LDA predicts that the polar Pca2₁ phase of HfO<sub>2</sub> with 12.5 cat.% La and compensating vacancies on 3.12% of O sites (clamped to the polar phase's (001) plane at 0% biaxial strain, in its own lowest orientation, one quasi-random Hf28La4O62 cell) (remark: not checked against measurements) has a shortest cell edge in the pseudocubic setting of 5.049 angstrom, an intermediate edge length of the pseudocubic cell of 5.098 angstrom and a largest pseudocubic lattice parameter of 5.211 angstrom.
r²SCAN+rVV10 gives antipolar orthorhombic HfO<sub>2</sub> (Pbca) with 1.56% C substitution on the anion sublattice and 1.56% compensating vacancies on the O sublattice (stress-free, Hf32CO62 cell) (remark: not checked against measurements) a shortest cell edge in the pseudocubic setting of 4.996 angstrom, an intermediate edge length of the pseudocubic cell of 5.070 angstrom and a largest pseudocubic lattice parameter of 5.222 angstrom.
LDA gives antipolar orthorhombic (Pbca) ZrO<sub>2</sub> doped with 12.5 cat.% Ho, charge-compensated by oxygen vacancies on 3.12% of the O sites (stress-free, one quasi-random Zr28Ho4O62 cell) (remark: not checked against measurements) a shortest cell edge in the pseudocubic setting of 5.048 angstrom, an intermediate edge length of the pseudocubic cell of 5.091 angstrom and a largest pseudocubic lattice parameter of 5.190 angstrom.
PBEsol predicts that antipolar orthorhombic (Pbca) Hf0.25Zr0.75O2 with Ge on 3.12% of the cation sites (stress-free, one quasi-random Zr24Hf7GeO64 cell) (remark: not checked against measurements) has a shortest cell edge in the pseudocubic setting of 5.010 angstrom, an intermediate edge length of the pseudocubic cell of 5.058 angstrom and a largest pseudocubic lattice parameter of 5.228 angstrom.
PBEsol gives monoclinic (P21/c) Hf0.25Zr0.75O2 with Sr on 6.25% of the cation sites and compensating vacancies on 3.12% of the O sites (stress-free, one quasi-random Zr23Hf7Sr2O62 cell) (remark: not checked against measurements) a shortest cell edge in the pseudocubic setting of 5.127 angstrom, an intermediate edge length of the pseudocubic cell of 5.241 angstrom and a largest pseudocubic lattice parameter of 5.301 angstrom.
PBEsol predicts that cation-anion co-doped m-Hf<sub>0.5</sub>Zr<sub>0.5</sub>O<sub>2</sub> (P21/c), Al on 6.25% of cation sites, Cl on 3.12% of anion sites (stress-free, one quasi-random Hf15Zr15Al2O62Cl2 cell) (remark: not checked against measurements) has a shortest cell edge in the pseudocubic setting of 5.124 angstrom, an intermediate edge length of the pseudocubic cell of 5.177 angstrom and a largest pseudocubic lattice parameter of 5.325 angstrom.
r2SCAN gives Hf<sub>0.5</sub>Zr<sub>0.5</sub>O<sub>2</sub> + 3.12 at.% Ga + 3.12 at.% P (cation basis), orthorhombic Pbca, antipolar (stress-free, one quasi-random Hf15Zr15GaPO64 cell) (remark: not checked against measurements) a shortest cell edge in the pseudocubic setting of 5.026 angstrom, an intermediate edge length of the pseudocubic cell of 5.087 angstrom and a largest pseudocubic lattice parameter of 5.250 angstrom.
HSE06 predicts that Mg-doped monoclinic ZrO<sub>2</sub> (P21/c) with 3.12% of cation sites doped, charge-compensating O vacancies on 1.56% of O sites and uncompensated O vacancies on a further 3.12% (stress-free, one quasi-random Zr31MgO61 cell) (remark: not checked against measurements) has a shortest cell edge in the pseudocubic setting of 5.150 angstrom, an intermediate edge length of the pseudocubic cell of 5.178 angstrom and a largest pseudocubic lattice parameter of 5.313 angstrom.
PBEsol gives monoclinic P21/c Hf<sub>0.5</sub>Zr<sub>0.5</sub>O<sub>2</sub> co-doped with La (9.38%) and V (9.38%) on the cation sublattice (stress-free, one quasi-random Hf13Zr13La3V3O64 cell) (remark: not checked against measurements) a shortest cell edge in the pseudocubic setting of 5.138 angstrom, an intermediate edge length of the pseudocubic cell of 5.192 angstrom and a largest pseudocubic lattice parameter of 5.370 angstrom.
PBEsol gives antipolar orthorhombic (Pbca) Hf0.5Zr0.5O2 with Ti on 12.5% of the cation sites (clamped to the polar phase's (001) plane at +2% biaxial strain, in its own lowest orientation, one quasi-random Hf14Zr14Ti4O64 cell) (remark: not checked against measurements) a shortest cell edge in the pseudocubic setting of 4.886 angstrom, an intermediate edge length of the pseudocubic cell of 5.092 angstrom and a largest pseudocubic lattice parameter of 5.330 angstrom.
LDA gives antipolar orthorhombic (Pbca) ZrO<sub>2</sub> doped with 12.5 cat.% Al, charge-compensated by oxygen vacancies on 3.12% of the O sites (clamped to the polar phase's (001) plane at -2% biaxial strain, in its own lowest orientation, one quasi-random Zr28Al4O62 cell) (remark: not checked against measurements) a shortest cell edge in the pseudocubic setting of 4.884 angstrom, an intermediate edge length of the pseudocubic cell of 5.066 angstrom and a largest pseudocubic lattice parameter of 5.148 angstrom.
r²SCAN+rVV10 gives monoclinic P21/c Hf<sub>0.5</sub>Zr<sub>0.5</sub>O<sub>2</sub> co-doped with Al (3.12%) and P (3.12%) on the cation sublattice (stress-free, one quasi-random Hf15Zr15AlPO64 cell) (remark: not checked against measurements) a shortest cell edge in the pseudocubic setting of 5.115 angstrom, an intermediate edge length of the pseudocubic cell of 5.142 angstrom and a largest pseudocubic lattice parameter of 5.344 angstrom.
r2SCAN predicts that antipolar orthorhombic (Pbca) ZrO2 with Ca on 6.25% of the cation sites and compensating vacancies on 3.12% of the O sites (clamped to the polar phase's (111) plane at -2% biaxial strain, in its own lowest orientation, one quasi-random Zr30Ca2O62 cell) (remark: not checked against measurements) has a shortest cell edge in the pseudocubic setting of 5.039 angstrom, an intermediate edge length of the pseudocubic cell of 5.120 angstrom and a largest pseudocubic lattice parameter of 5.236 angstrom.
r²SCAN+rVV10 predicts that ZrO<sub>2</sub> (polar orthorhombic, No. 29) doped with Al and Ta on 6.25% and 6.25% of the cation sites respectively (clamped to the polar phase's (001) plane at 0% biaxial strain, in its own lowest orientation, one quasi-random Zr28Al2Ta2O64 cell) (remark: not checked against measurements) has a shortest cell edge in the pseudocubic setting of 5.019 angstrom, an intermediate edge length of the pseudocubic cell of 5.057 angstrom and a largest pseudocubic lattice parameter of 5.273 angstrom.
PBEsol gives HfO<sub>2</sub> + 6.25 at.% Ca + 12.5 at.% Nb (cation basis), orthorhombic Pbca, antipolar (stress-free, one quasi-random Hf26Nb4Ca2O64 cell) (remark: not checked against measurements) a shortest cell edge in the pseudocubic setting of 4.989 angstrom, an intermediate edge length of the pseudocubic cell of 5.052 angstrom and a largest pseudocubic lattice parameter of 5.220 angstrom.
r²SCAN+rVV10 predicts that orthorhombic ZrO<sub>2</sub> (space group Pbca, antipolar) (clamped to the polar phase's (101) plane at +2% biaxial strain, in its own lowest orientation) (remark: not checked against measurements) has a shortest cell edge in the pseudocubic setting of 5.063 angstrom, an intermediate edge length of the pseudocubic cell of 5.162 angstrom and a largest pseudocubic lattice parameter of 5.292 angstrom.
PBEsol gives antipolar orthorhombic (Pbca) Hf<sub>0.5</sub>Zr<sub>0.5</sub>O<sub>2</sub> doped with 6.25 cat.% Ba, charge-compensated by oxygen vacancies on 3.12% of the O sites (clamped to the polar phase's (001) plane at -2% biaxial strain, in its own lowest orientation, one quasi-random Hf15Zr15Ba2O62 cell) (remark: not checked against measurements) a shortest cell edge in the pseudocubic setting of 4.932 angstrom, an intermediate edge length of the pseudocubic cell of 5.180 angstrom and a largest pseudocubic lattice parameter of 5.288 angstrom.
PBEsol predicts that Hf<sub>0.5</sub>Zr<sub>0.5</sub>O<sub>2</sub> (polar orthorhombic, No. 29) doped with Y and Ta on 6.25% and 6.25% of the cation sites respectively (clamped to the polar phase's (001) plane at +2% biaxial strain, in its own lowest orientation, one quasi-random Hf14Zr14Y2Ta2O64 cell) (remark: not checked against measurements) has a shortest cell edge in the pseudocubic setting of 4.983 angstrom, an intermediate edge length of the pseudocubic cell of 5.145 angstrom and a largest pseudocubic lattice parameter of 5.352 angstrom.
LDA gives antipolar orthorhombic (Pbca) ZrO<sub>2</sub> doped with 6.25 cat.% Er, charge-compensated by oxygen vacancies on 1.56% of the O sites (clamped to the polar phase's (111) plane at +2% biaxial strain, in its own lowest orientation, one quasi-random Zr30Er2O63 cell) (remark: not checked against measurements) a shortest cell edge in the pseudocubic setting of 5.051 angstrom, an intermediate edge length of the pseudocubic cell of 5.096 angstrom and a largest pseudocubic lattice parameter of 5.251 angstrom.
r2SCAN gives anion-doped polar o-ZrO<sub>2</sub> with 3.12% of the anion sites occupied by N and 1.56% of the O sites vacant as charge compensation (clamped to the polar phase's (001) plane at +2% biaxial strain, in its own lowest orientation, Zr32O61N2 cell) (remark: not checked against measurements) a shortest cell edge in the pseudocubic setting of 5.020 angstrom, an intermediate edge length of the pseudocubic cell of 5.176 angstrom and a largest pseudocubic lattice parameter of 5.387 angstrom.
PBEsol predicts that antipolar orthorhombic (Pbca) Hf<sub>0.5</sub>Zr<sub>0.5</sub>O<sub>2</sub> doped with 12.5 cat.% Al, charge-compensated by oxygen vacancies on 3.12% of the O sites (clamped to the polar phase's (001) plane at +2% biaxial strain, in its own lowest orientation, one quasi-random Hf14Zr14Al4O62 cell) (remark: not checked against measurements) has a shortest cell edge in the pseudocubic setting of 4.890 angstrom, an intermediate edge length of the pseudocubic cell of 5.095 angstrom and a largest pseudocubic lattice parameter of 5.322 angstrom.
r2SCAN predicts that P21/c ZrO<sub>2</sub> with N and H substituting for 1.56% and 1.56% of the anions respectively (stress-free, Zr32O62NH cell) (remark: not checked against measurements) has a shortest cell edge in the pseudocubic setting of 5.159 angstrom, an intermediate edge length of the pseudocubic cell of 5.217 angstrom and a largest pseudocubic lattice parameter of 5.336 angstrom.
LDA gives tetragonal HfO<sub>2</sub>:Mg,W (P42/nmc, 6.25% Mg and 6.25% W relative to all cations) (stress-free, one quasi-random Hf28Mg2W2O64 cell) (remark: not checked against measurements; the tetragonal cell is distorted, and is tetragonal only on average) a shortest cell edge in the pseudocubic setting of 4.999 angstrom, an intermediate edge length of the pseudocubic cell of 5.008 angstrom and a largest pseudocubic lattice parameter of 5.134 angstrom.
HSE06 gives tetragonal P42/nmc Hf<sub>0.75</sub>Zr<sub>0.25</sub>O<sub>2</sub> with Y substituting 12.5% of the cation sites and charge-compensating vacancies on 3.12% of the O sites (stress-free, one quasi-random Hf21Zr7Y4O62 cell) (remark: not checked against measurements) a shortest cell edge in the pseudocubic setting of 5.105 angstrom, an intermediate edge length of the pseudocubic cell of 5.108 angstrom and a largest pseudocubic lattice parameter of 5.137 angstrom.